{"formula": "HoInGe2O7", "sg": "C2", "xc": "HSE", "remark": "4f levels left out", "calculated bandgap [eV]": 4.7}